Computed values

a-InGaZnO4 cooled at a rate of 270 × 10¹² K/s, O atom (of a hydroxyl; neighbours Ga at 1.92 Å (which has 4 O), Zn at 2.17 Å (4 O), In at 2.19 Å (6 O); H at 0.989 Å; 0.99 Å from the defect) at interstitial H (charge +1; as a hydroxyl; nearest metals Ga at 2.4 Å, Zn at 2.6 Å, Ga at 2.6 Å, In at 2.7 Å and In at 2.7 Å) by r2SCAN ΔSCF (remark: a learned potential made the glass; without the cell's charged background, about 0.2 eV higher per unit of positive charge) → O 1s core-level binding energy shift relative to the O average in the defect-free film 1.77 eV